DFT results

When a Zn atom (bonded to 4 O; 3.23 Å from the defect) at an O vacancy holding one H (charge +1; as H on metal; the missing O was bonded to 2 In and 1 Ga; nearest metals Ga at 1.8 Å, In at 2.3 Å, In at 2.4 Å, Ga at 3.3 Å and Zn at 3.4 Å) in amorphous InGaZnO4 of low density (4.75 g/cm³) is calculated with r2SCAN meta-GGA (remark: not checked against measurements; a learned potential made the glass; without the cell's charged background, about 0.2 eV higher per unit of positive charge; with the core hole its sign may differ), the ΔEB(Zn 1s, initial state) with respect to the pristine-film Zn average is -0.17 eV and the Zn 1s binding energy shift without final-state effects, relative to the same atom in the absence of the defect is 0.06 eV.